DFT results

With HSE12s, we obtain for Zn substituting for Si in MgLaRhSi2 [I-4m2] (1 in 10) a density of states within about 0.4 eV of the Fermi energy of 0.433 states/eV per atom.